{"formula": "Cu2SrBaS3", "sg": "P212121, #19", "xc": "HSE06", "computed bandgap [eV]": 2.45}